Simulation summary

Zr₃O [P6₃22], Zn substitutional on Zr, 1 in 18 / DFT-r2SCAN / density of states within about 0.4 eV of the Fermi energy 0.624 states/eV per atom
In7As5Sb2 [C2/m], S substituting for Sb, 1 in 4 / DFT-PBEsol / density of states within about 0.4 eV of the Fermi energy 0.457 states/eV per atom
ScPt12Sn3 [P4/mmm] / DFT-PBEsol / density of states within about 0.4 eV of the Fermi energy 0.425 states/eV per atom
ZrTiTe₄ [P2/m], Sc substitutional on Ti, 1 in 4 / HSE06+D3(BJ) / density of states within about 0.4 eV of the Fermi energy 0.158 states/eV per atom
Ba₂Zn₄Ga₃Ge [C222], neutral Ge antisite on the Ga site (5-fold site), 30-atom cell / r2SCAN+rVV10+SOC / density of states within about 0.4 eV of the Fermi energy 0.386 states/eV per atom
MnAl₅ [P6₃22], neutral Al vacancy defect (site 1 of 3), 36-atom cell / DFT-PBEsol / density of states within about 0.4 eV of the Fermi energy 0.347 states/eV per atom / total magnetization of the cell 0.011 μB / largest local spin magnetic moment μ_spin 0.105 μB
Cu₅Sn [F-43m], neutral Cu vacancy defect (6-fold site), 24-atom cell / HSE12s / density of states within about 0.4 eV of the Fermi energy 0.312 states/eV per atom
Zr2Ti5N7 [I4/mmm], W substituting for Ti (site 3 of 3), 10% W / DFT-r2SCAN / density of states within about 0.4 eV of the Fermi energy 0.395 states/eV per atom